Computed values

gaseous Ir(SiH3)(CO)3⁺ (doublet, cation of: tricarbonyl(silyl)iridium) was studied in ωB97X-D3(BJ), where its Ir-Si distance equals 2.391 Å, its Ir-C distance (center to ligand) equals 1.965 Å, its smallest C-Ir-C angle equals 96 degrees, its largest C-Ir-C angle equals 167 degrees, its smallest C-Ir-Si angle equals 87 degrees and its largest C-Ir-Si angle equals 101 degrees.

gaseous Ir(SiH3)⁻ (doublet, anion of: (silyl)iridium) was studied in ωB97X-D3(BJ), where its Ir-Si distance equals 2.208 Å.